DFT results

The Ag_Zn–Vac_Zn center in wurtzite ZnO (charge -2, spin 1/2, about Cs symmetry, nucleus: Zn with 4 O at 1.89 to 2.00 Å, 2.96 Å from the atom with the most spin, mean of 2 alike) was studied in HSE06, where its zinc-67 nuclear quadrupole coupling constant (NQCC) equals -16.4 MHz, its η equals 0.18, its spin density integrated over the atom's Voronoi cell equals 0.003 electrons, its s-orbital spin population in the atom's PAW sphere equals -0.001 electrons, its p-orbital spin population in the atom's PAW sphere equals -0.001 electrons and its Nd↑ − Nd↓ in the atom's PAW sphere equals 0.003 electrons.